Calculated properties

When NaBC<sub>7</sub> in #6 is calculated with DFT-r2SCAN, the average surface energy γ<sub>avg</sub> of the Wulff particle is 0.68 J/m^2, the Wulff area ratio A<sub>hkl</sub>/A<sub>total</sub> for the dominant form is 82 % and the degree of flatness of the equilibrium particle shape is 9.79.
We ran DFT-r2SCAN on interstitial Cu in In4Se5S in I-4m2 and found that its relaxation volume of one Cu interstitial is 1.4 Å^3 and its change in total magnetic moment of the cell on adding one Cu atom is 0.00 μB.
When SbB<sub>3</sub>O<sub>6</sub> in #173 is calculated with r2SCAN+rVV10, the total magnetic moment per atom is 0.0 μB per atom.
We ran DFT-r2SCAN on the (210) CrNb<sub>4</sub>S<sub>4</sub> surface in #87 and found that its WF is 3.6 eV.